First-principles data

1. hydrogenated amorphous silicon carbonitride (a-SiCN:H, 39 at.% H, Si36N22C28H54 cell), reaction Si-C + HF → Si-F + H-C of one molecule with one Si-C bond, at the TS, single site selected for low ETS, initial d(Si–C) = 1.92 Å, attacked Si bonded to 2 N + 2 C, leaving C to 1 H + 3 Si at θ = 93°, 102°, 146° from this bond: r²SCAN+rVV10 (remark: the glass is a bond-switching model) partial charge of the attacked silicon from Bader analysis 2.89 e, leaving C Bader charge -2.00 e, Bader charge on the F atom of the molecule -0.78 e, Bader charge of the transferred hydrogen 0.50 e
2. methyl-terminated OSG (SiCOH) with Me/Si ≈ 0.67 (Si27C18O45H54 cell), reaction Si-O + H2 → Si-H + H-O of one molecule with one Si-O bond, before reaction, with the molecule sitting by one 1.63 Å bond chosen for a low TS, where the attacked Si has bonds to 3 O and 1 C, and the leaving O to 2 Si with a bond angle of 134°: r²SCAN+rVV10 (remark: the glass is a bond-switching model) partial charge of the attacked silicon from Bader analysis 3.14 e, leaving O Bader charge -1.64 e, Bader charge on the attacking H atom of the molecule -0.01 e, Bader charge of the transferred hydrogen 0.01 e
3. a-SiC:H (42 at.% H, Si40C44H60), reaction Si-Si + H2O → Si-OH + H-Si of one molecule with one Si-Si bond, at one 2.4 Å bond picked for a low transition state, with the attacked Si bonded to 3 C and 1 Si, and the leaving Si to 3 C and 1 Si at angles of 96°, 101° and 118° to the bond, with the molecule beside it, before it reacts: r²SCAN+rVV10 (remark: the glass is a bond-switching model) partial charge of the attacked silicon from Bader analysis 2.08 e, leaving Si Bader charge 2.01 e, Bader charge on the O atom of the molecule -1.25 e, Bader charge of the transferred hydrogen 0.61 e